When Al6Ir5Rh (space group Cmmm, orthorhombic) is calculated with r²SCAN, the resistivity times mean free path along worst axis is 24.8 ×10⁻¹⁶ Ω m².
When M′-type neodymium tantalate is calculated with r²SCAN, the electrons per atom (filled shells, Nd 5d) is 1.1, the band centre from the valence band top (filled shells, Nd 5d) is -2.69 eV, the electrons per atom (filled shells, Ta 5d) is 2.3, the band centre from the valence band top (filled shells, Ta 5d) is -3.36 eV, the electrons per atom (filled shells, O 2p) is 4.9 and the band centre from the valence band top (filled shells, O 2p) is -2.04 eV.
We ran r²SCAN on Sb2O13Se4 (space group Pc, monoclinic) and found that its elastic constant (C46) is -9.0 GPa.
We ran r²SCAN on Sr2Ag6Ga3 (space group R-3c) and found that its field gradient Vzz (Sr) is 1.80 ×10²¹ V/m², its field gradient's asymmetry (Sr) is 0.00, its quadrupole coupling size (Sr) is 13.3 MHz, its highest NQR line (Sr) is 2.22 MHz, its field gradient Vzz (Ag) is 10.4 ×10²¹ V/m² and its field gradient's asymmetry (Ag) is 0.72.
We ran r2SCAN+U on FeYbKO3 (space group Cmcm, orthorhombic) and found that its electron density of states mass is 13 m_e, its effective density of conduction states at 300 K is 1.2e+21 per cm³, its distance to the next conduction band of its spin is 0.00 eV, its distance to the conduction bottom of the other spin is 1.44 eV, its hole mass is 8.6 m_e and its hole density of states mass is 7.6 m_e.
We ran r²SCAN on In5PtPdSr (space group Imm2, orthorhombic) and found that its elastic constant (C44) is 32.1 GPa, its elastic constant (C55) is 28.6 GPa and its elastic constant (C66) is 37.7 GPa.
When NiCo2Mo (space group I4/mmm, tetragonal) is calculated with r²SCAN, the energy of formation is 0.1 eV/atom.
When Sc4BBr2Cl3 (space group C2/m, monoclinic) is calculated with r²SCAN, the width of hyperbolic range is 0.56 eV and the mean interband ε2 from 800 to 2500 nm is 1.3.